{"compound": "loss of one H atom from adsorbed CH3O to the N/Ti-terminated TiN(100) surface, leaving HCHO* and H*", "method": "optB88-vdW//rev-vdW-DF2", "remark": "not checked against measurements", "reaction energy (each species adsorbed separately) [eV]": 1.24}